Simulation summary

When monoclinic MgSn2F6 (space group P21/c) is calculated with r2SCAN, the elastic stiffness constant C46 is 3.1 GPa.